formula; symmetry; case; method; remark; result
monoclinic ZrO2; P21/c; Cr on Zr's site, charge 0, spin 1, about C1 symmetry, nucleus: Zr with 7 O at 2.06 to 2.28 Å, 3.27 Å from the atom with the most spin; DD-PBE0 on HSE06 geometries; -; local spin population from Voronoi analysis 0.005 electrons
diamond-cubic Ge; -; vacancy–bismuth complex (V(Ge)–Bi(Ge)), at the measured lattice, charge -2, spin 1/2, about Cs symmetry, nucleus: Bi with 4 Ge at 2.73 to 3.20 Å, part of the defect, 3.29 Å from the atom with the most spin; PBEsol on HSE06 geometries; "probably depends on the cell's size; sensitive to the k-mesh"; local spin population from Voronoi analysis 0.009 electrons
zinc-blende SiGe; -; manganese replacing silicon (Mn(Si)), an ordered alloy, charge +1, spin 1, about Td symmetry, nucleus: Si with 4 Ge at 2.40 Å, 5.55 Å from the atom with the most spin, mean of 6 alike; r²SCAN on HSE06 geometries; may be spin-contaminated; local spin population from Voronoi analysis -0.001 electrons
monoclinic HfO2; P21/c; Sc on Hf's site next to interstitial Li, charge +1, spin 1/2, about C1 symmetry, nucleus: Hf with 7 O at 2.04 to 2.21 Å, 2.21 Å from the atom with the most spin; HSE06; -; "local spin population from Voronoi analysis -0.011 electrons; net p-electron spin within the atom's projector augmented-wave sphere -0.001 electrons; integrated d spin density inside the atomic PAW sphere -0.012 electrons"
cubic Y₂O₃; Ia-3, no. 206; vacancy–zirconium complex (V(O)–Zr(Y)), charge 0, spin 1/2, on the Y site with 6 O at a mean 2.28 Å, about C1 symmetry, nucleus: Y with 5 O at 2.26 to 2.32 Å, 3.75 Å from the atom with the most spin; DD-PBE0 on HSE06 geometries; -; local spin population from Voronoi analysis 0.149 electrons
4H-SiC; P6₃mc, no. 186; scandium–beryllium complex (Sc(Si)–Be(Si)), 4H polytype, charge -2, spin 1/2, on the hexagonal site of Si and the quasi-cubic site of Si, about Cs symmetry, nucleus: Sc with 5 C at 2.10 to 2.79 Å, part of the defect, 2.11 Å from the atom with the most spin; r²SCAN on HSE06 geometries; -; local spin population from Voronoi analysis 0.106 electrons
HfZrO₄; Pc, no. 7; tungsten–lanthanum complex (W(Hf)–La(Hf)), polar orthorhombic phase, Hf and Zr in alternate (001) planes, charge -2, spin 3/2, about C1 symmetry, nucleus: Hf with 7 O at 2.03 to 2.28 Å, 3.78 Å from the atom with the most spin; r²SCAN on HSE06 geometries; -; local spin population from Voronoi analysis 0.010 electrons
zircon (ZrSiO₄); -; phosphorus–nitrogen complex (P(Si)–N(O)), charge -1, spin 1/2, about C1 symmetry, nucleus: P with 3 O at 1.55 to 1.57 Å and 1 N at 1.56 Å, part of the defect, 3.68 Å from the atom with the most spin; HSE06; this charge is never the stable one; "local spin population from Voronoi analysis 0.006 electrons; net p-electron spin within the atom's projector augmented-wave sphere 0.002 electrons; integrated d spin density inside the atomic PAW sphere 0.003 electrons"